Calculated properties

Q: What does r2SCAN+rVV10 give for C5H9DyN2O8 (space group C222_1)?
A: The avg. Bader charge (N) is -1.34 e, the avg. Bader charge (H) is 0.28 e, the avg. Bader charge (Dy) is 2.34 e, the avg. Bader charge (C) is 1.64 e and the avg. Bader charge (O) is -1.29 e.